First-principles data

- LiMnCrCl6 (space group R3): r²SCAN min(E_non-FM) − E_FM -15 meV per magnetic atom
- F12V5 (space group C2, #5): r²SCAN+U min(E_non-FM) − E_FM -22 meV per magnetic atom
- CrFeNa2S4 (space group P2/m, #10): r²SCAN min(E_non-FM) − E_FM -60 meV per magnetic atom
- AgF2 (space group P4_12_12, #92): r²SCAN min(E_non-FM) − E_FM -99 meV per magnetic atom
- Cl6Mn2V (space group R-3, #148): PBE min(E_non-FM) − E_FM -59 meV per magnetic atom
- BaGdMoO4 (space group Cmcm, #63): r²SCAN+U min(E_non-FM) − E_FM -120 meV per magnetic atom
- CrO3Ti (space group R3c, #161): r²SCAN+rVV10 min(E_non-FM) − E_FM 68.7 meV per magnetic atom
- O6ThV2 (space group C2/m, #12): r²SCAN min(E_non-FM) − E_FM -3 meV per magnetic atom
- BaFeO3 (space group R3m, #160): r²SCAN+U min(E_non-FM) − E_FM -63 meV per magnetic atom
- Zn2Ni3Co2Se7 (space group C2): r²SCAN min(E_non-FM) − E_FM -139 meV per magnetic atom
- Co2HNi7 (space group P-31m, #162): r²SCAN min(E_non-FM) − E_FM 25 meV per magnetic atom
- GaPt2SiU (space group P4/nmm, #129): r²SCAN min(E_non-FM) − E_FM -16 meV per magnetic atom